DFT results

With ωB97X-D3(BJ), we obtain for the activated complex in the gas-phase reaction between WCl5 and Si(OCH3)(OSiH3)3 yielding W(CH3O)Cl4 and SiCl(OSiH3)3 (doublet path; second reactant: a molecular model of a methoxy group; surface modeled: silica) a magnitude of the imaginary frequency of 64 cm-1, a total Hirshfeld charge on the first reactant's atoms of 0.02 e and a net spin population on the first reactant's atoms of 0.99.

Calculations on the transition state of the gas-phase abstraction Ru(EtCp)(dmpd) + OH → Ru(cyclo[C(CH2CH2)CHCHCHCH])(dmpd) + H2O (doublet path; dmpd: 2,4-dimethylpentadienyl) with ωB97X-D3(BJ) yield a magnitude of the imaginary frequency of 1240 cm-1, a total Hirshfeld charge on the first reactant's atoms of 0.16 e and a net spin population on the first reactant's atoms of 0.41.

With ωB97X-D3(BJ), we obtain for the transition state of the gas-phase reaction Mo(CO)5 + C6H5OH → MoH(OC6H5)(CO)5 (singlet path; second reactant: a molecular model of a phenolic hydroxyl; surface modeled: an oxidised carbon mask, or a resist) a magnitude of the imaginary frequency of 1142 cm-1, a C-H distance (additional bond between the two reactants) of 1.66 Å, a C-H Mayer bond order (additional bond between the two reactants) of 0.22 and a total Hirshfeld charge on the first reactant's atoms of 0.25 e.

Calculations on the transition state of the gas-phase reaction HfCpCl3 + C6H5OH → Hf(OC6H5)CpCl2 + HCl (singlet path; second reactant: a molecular model of a phenolic hydroxyl; surface modeled: an oxidised carbon mask, or a resist) with ωB97X-D3(BJ) yield a magnitude of the imaginary frequency of 189 cm-1 and a total Hirshfeld charge on the first reactant's atoms of 0.06 e.

Calculations on the gas-phase addition TS for MoOCl3 + H2 → MoH(OH)Cl3 (doublet pathway) with ωB97X-D3(BJ) yield a magnitude of the imaginary frequency of 1489 cm-1, a Mo-H distance (additional bond between the two reactants) of 1.87 Å, a Mo-H Mayer bond order (additional bond between the two reactants) of 0.22, a total Hirshfeld charge on the first reactant's atoms of -0.07 e and a net spin population on the first reactant's atoms of 1.00.

Calculations on the transition state of the gas-phase reaction Ru(cyclo[CHCHCHCHN])(EtCp) + Si(NH2)4 → Ru(EtCp)(NH2) + Si(NH2)3(cyclo[NCHCHCHCH]) (singlet path, step 2 of 2; second reactant: a molecular model of an amino group; surface modeled: silicon nitride) with ωB97X-D3(BJ) yield a magnitude of the imaginary frequency of 76 cm-1 and a total Hirshfeld charge on the first reactant's atoms of -0.04 e.

Calculations on the saddle point for the gas-phase MoF5 + HI → MoF4I + HF protonolysis reaction (doublet pathway) with ωB97X-D3(BJ) yield a magnitude of the imaginary frequency of 810 cm-1, a total Hirshfeld charge on the first reactant's atoms of -0.10 e and a net spin population on the first reactant's atoms of 0.98.

With ωB97X-D3(BJ), we obtain for the transition state of the gas-phase oxidative addition Pt(CH3)2(cod) + HCl → PtH(CH3)2(cod)Cl (singlet path; cod: 1,5-cyclooctadiene) a magnitude of the imaginary frequency of 601 cm-1 and a total Hirshfeld charge on the first reactant's atoms of 0.23 e.